[PBEsol on HSE06 bands+SOC] SiP [P-3m1] (remark: doubtful): hole mobility at 300 K (mean over directions) = 263.5 cm²/(V s), hole mobility at 300 K (in the basal plane) = 114.8 cm²/(V s), hole mobility at 300 K (along c) = 560.9 cm²/(V s)
[hybrid DFT (HSE06)] ScRh2NiB [P4/mmm], +3% biaxial strain in the (110) plane, other dimensions held (remark: without LO-TO splitting): top optical phonon = 507 cm⁻¹